Calculated properties

Crystal	System	Theory	Remark	ETS relative to neutral passivated site + hole at Si0.5Ge0.5 VBM [eV]	Energy of the final state relative to the neutral passivated site alone and a hole at the valence-band edge of Si0.5Ge0.5 [eV]
Si dangling bond back-bonded to one Ge, one O and one Si near the interface of HfO2/SiO2 on Si0.5Ge0.5(001) pseudomorphically strained to Si	0.4 Å into the Si0.5Ge0.5 from interface 4, the lower (001) face of Si0.5Ge0.5 against SiO2, total charge +1, reaction: Si-H → bare Si + H in a nearby bond	HISS	one path at one site in one model; the same calculation in HSE06 missed its lab check	3.07	2.05